DFT results

compound & space group & theory & formation energy [eV per atom] \\
\hline
monoclinic In4GaAlAsP5 & No. 8 & GGA-PBE & -0.30 \\